DFT results

the reaction AlI3* → AlI2* + I* on Cu(111); harmonic transition-state theory on RPBE//rev-vdW-DF2 (remark: it probably has a faster way to split); log10 k_fwd (s⁻¹) at 200 °C 11.4; log10 k_fwd (s⁻¹) at 300 °C 11.6; log10 k_fwd (s⁻¹) at 400 °C 11.8; log10 of the backward rate constant in site⁻¹ s⁻¹ at 300 °C and unit coverages 11.3; common logarithm of the reaction probability per molecule striking the surface from the gas at 300 °C 0.0